## As dangling-bond defect (two As–Ga back bonds, one As–Al) in the interfacial region of Al₂O₃ on As-terminated GaAs(001), 1.0 Å into the GaAs from interface 2, the lower As-terminated (001) face of GaAs against Al2O3, total charge +1, reaction: among the atoms of As-H, a step that breaks As-H and forms As-H and As-As
HSE06 results
remark: one path at one site in one model; a more direct path may be much lower; not checked against measurements
energy of the transition state relative to the neutral passivated site alone and a hole at the valence edge of GaAs: 0.92 eV